Calculated properties

CNNbW (P3m1) was studied in DFT (PBE), where its calculated band-gap energy equals 0.0 eV.

CN2Ti3 (P-3m1) was studied in MACE-MPA-0 (machine-learned potential) (remark: without LO-TO splitting), where its highest phonon wavenumber at q = 0 (without LO–TO splitting) equals 623 1/cm.

Within DFT (PBE), the point defect Si(Ga) in Ga2MoO6 (P42/mnm) (1 in 8) is found to have a substitutional energy of -2.3 eV.

The (10-10) surface of Ta5NbN6 (P-62m) (4.5 Å film) was studied in DFT (PBEsol), where its electronic density of states near the Fermi level (within about 0.2 eV) equals 0.911 states/eV per atom.